Computed values

Task: estimate the r2SCAN+SOC result for La substituting for Ba in cubic perovskite BaMoO3 in Pm-3m (1 in 8) (remark: doubtful).
Answer: ΔE_sub -0.2 eV

Task: estimate the r2SCAN result for Sc at the Hf position (Sc_Hf) in cubic hafnium pyrovanadate in Pa-3 (1-in-4 replacement) (remark: doubtful).
Answer: ΔE_sub 3.2 eV

Task: estimate the PBEsol result for K at the La position (KLa) (6-fold site) in RuLa3Te2 in I4/mmm (1-in-15 replacement).
Answer: ΔE_sub 1.4 eV

Task: estimate the MACE-MPA-0 (machine-learned potential) result for Lu at the U position (LuU) in uranium trisilicide in Pm-3m (1-in-8 replacement).
Answer: ΔE_sub 0.9 eV

Q: What does PET-OMat-S (machine-learned potential) give for Pt at the Ni position (PtNi) in ZnNiY2 in Fm-3m (1-in-8 replacement)?
A: The ΔE_sub is -1.8 eV.

Task: estimate the HSE06 result for Nb at the Ti position (NbTi) in TiHf3As4 in P3m1 (1-in-4 replacement).
Answer: ΔE_sub 0.9 eV

Task: estimate the r2SCAN result for In at the Rh position (InRh) in Rh3W in P6_3/mmc (1-in-18 replacement).
Answer: ΔE_sub 1.1 eV

Q: What does AM05 give for Ca at the Ba position (CaBa) in Mg17Ba2 in R-3m (1-in-4 replacement) (remark: doubtful: it includes the strain energy of another functional's geometry)?
A: The ΔE_sub is 0.6 eV.

Q: What does BEEF-vdW give for N at the C position (NC) (site 4 of 6) in Sn2Si5C6Ge in R3m (1-in-18 replacement) (remark: doubtful: it includes the strain energy of another functional's geometry)?
A: The ΔE_sub is 0.5 eV.

Q: What does r2SCAN give for vanadium at the Ga position in SC16 gallium arsenide in Pa-3 (1-in-16 replacement)?
A: The ΔE_sub is 0.5 eV.

Task: estimate the HSE06 result for S substituting for Se in ZnIr2Se4 in I41/amd (1 in 16) (remark: doubtful: it includes the strain energy of another functional's geometry).
Answer: ΔE_sub -0.1 eV

Task: estimate the HSE06 result for Cd substituting for Sn in Y6CoSn2 in P31m (1 in 6) (remark: doubtful: it includes the strain energy of another functional's geometry).
Answer: ΔE_sub 1.0 eV

Q: What does PBEsol give for Ni at the Cu position (NiCu) (site 2 of 3) in Cu3Pd4Mn in P4/mmm (1-in-12 replacement) (remark: not the ground state)?
A: The ΔE_sub is 0.5 eV.

Q: What does r2SCAN give for Mg substituting for Mn in MnAl in Pm-3m (1 in 16)?
A: The ΔE_sub is 1.0 eV.

Q: What does LDA give for Nb substituting for Ti (6-fold site) in Ti2Co in Fd-3m (1 in 16) (remark: doubtful: it includes the strain energy of another functional's geometry)?
A: The ΔE_sub is 0.6 eV.

Q: What does HSE06 give for vanadium at the Ge position in GeAs2Te4 in R-3m (1-in-4 replacement) (remark: doubtful: it includes the strain energy of another functional's geometry)?
A: The ΔE_sub is -1.8 eV.

Q: What does MACE-MPA-0 (machine-learned potential) give for Sb at the Se position (SbSe) (site 1 of 2) in BaLi2SiSSe3 in Cm (1-in-12 replacement)?
A: The ΔE_sub is 2.4 eV.

Task: estimate the HSE06 result for Sb at the Ru position (Sb_Ru) in CsCl-type RuV (1-in-16 replacement).
Answer: ΔE_sub 1.2 eV

Task: estimate the HSE06 result for N at the O position (NO) (next to 3 Cd and 1 Zn) in ZnCdO2 in R3m (1-in-16 replacement) (remark: doubtful: the run may have ended in a false, metastable or unconverged electronic or spin state).
Answer: ΔE_sub 5.1 eV

Q: What does PBEsol give for Au at the Ag position (AuAg) in Ag3Sr7 in P6_3mc (1-in-12 replacement)?
A: The ΔE_sub is -1.1 eV.

Q: What does PET-MAD-S 1.6 (machine-learned potential) give for Hf at the Ta position (Hf_Ta) (site 2 of 2) in VTi2Ta3C6 in P-1 (1-in-6 replacement)?
A: The ΔE_sub is -0.6 eV.

Q: What does MACE-MPA-0 (machine-learned potential) give for Sn at the Si position (SnSi) in Cu2ScSi in Cmcm (1-in-8 replacement)?
A: The ΔE_sub is 1.0 eV.

Q: What does HSE06 give for Mn substituting for Co in TaCoNiSi3 in R3m (1 in 4) (remark: doubtful: it includes the strain energy of another functional's geometry)?
A: The ΔE_sub is 2.0 eV.

Q: What does LDA give for I substituting for Te (next to 1 Hg, 1 Mg and 2 Zn) in Mg2HgZnTe4 in Pm (1 in 16) (remark: doubtful: it includes the strain energy of another functional's geometry)?
A: The ΔE_sub is 0.3 eV.

Q: What does r2SCAN give for Zr at the Y position (ZrY) in Ga3Cu4PtY2 in P-4m2 (1-in-8 replacement)?
A: The ΔE_sub is 0.9 eV.

Q: What does GAM give for Pb substituting for Al in ScTiCu4GaAl in P4/mmm (1 in 4) (remark: doubtful: it includes the strain energy of another functional's geometry)?
A: The ΔE_sub is 1.9 eV.

Task: estimate the vdW-DF2 result for Sb at the Se position (SbSe) in AgYBaS2Se in Cmcm (1-in-6 replacement) (remark: doubtful: it includes the strain energy of another functional's geometry).
Answer: ΔE_sub 3.0 eV

Q: What does r2SCAN give for Se substituting for P (site 1 of 8) in Ga3Al3B2P8 in R3m (1 in 24)?
A: The ΔE_sub is 0.5 eV.

Q: What does PBEsol give for Al at the N position (AlN) in copper(I) tetracyanoborate in P-43m (1-in-16 replacement)?
A: The ΔE_sub is 4.8 eV.

Task: estimate the BLYP result for Ru substituting for Al (next to 6 Al and 6 Co) in Co2Al5 in P63/mmc (1 in 20) (remark: doubtful: it includes the strain energy of another functional's geometry).
Answer: ΔE_sub 0.8 eV

Task: estimate the PET-OMat-S (machine-learned potential) result for Ni at the Cu position (Ni_Cu) in Cu2V3 in I4/mmm (1-in-10 replacement).
Answer: ΔE_sub -0.5 eV

Q: What does r2SCAN give for Cd substituting for Cu in BaLaCuS3 in Pnma (1 in 8)?
A: The ΔE_sub is 1.1 eV.